Computed values

crystal; system; method; remark; result
substrate-free ZrO₂ film with a thickness of 4 cation layers, cut parallel to the (101) plane of the polar Pca21 crystal; c-axis polarization, per 37 Å² cell: 1 extra F⁻ on the positive side, 1 F in place of O on the negative side; HSE06 on r2SCAN+rVV10 geometries; not checked against measurements; "E_surf (mean of both faces, relative to the crystal and free HF and H2O at 0 K) 0.89 J m⁻²; total energy referenced to the monoclinic (P21/c) bulk crystal and isolated HF and H₂O at T = 0 K 578.9 meV per cation; parent bulk phase energy with the monoclinic (P21/c) bulk set to zero 62.7 meV per cation; reaction energy per pair of surface charges added to the bare film, consuming HF and releasing H₂O (negative = favorable) -3.359 eV; vacuum level on the side the polarization points toward minus that on the opposite side -0.70 eV; ionisation energy minus that of the adsorbate-free film (taken from the bulk valence band edge, mean of both sides) 1.23 eV"
freestanding (110)-oriented cubic Fm-3m HfO₂ thin film with a thickness of 5 cation layers; bare surfaces, constrained to its original symmetry; one-shot HSE06 on r2SCAN+rVV10 orbitals and geometries; "not checked against measurements; keeps its phase only while its symmetry is held"; "E_surf (mean of both faces) 1.61 J m⁻²; excess energy over the monoclinic bulk crystal (space group P21/c) 958.9 meV per cation"
free-standing (001) slab of monoclinic (P21/c) Hf₀.₅Zr₀.₅O₂ with 6 cation layers; cations ordered in alternating Hf and Zr planes, 1 HCl per surface, in-plane cell area 27 Å²; HSE06 on r2SCAN+rVV10 geometries; not checked against measurements; "E_surf (mean of both faces, relative to the crystal and free HCl at 0 K) 0.42 J m⁻²; total energy referenced to the bulk monoclinic (P21/c) crystal and isolated HCl molecules at T = 0 K 117.5 meV per cation; parent bulk phase energy with the monoclinic (P21/c) bulk set to zero 0.1 meV per cation; ΔE_ads per HCl vs. the bare slab (exothermic if negative) -1.854 eV"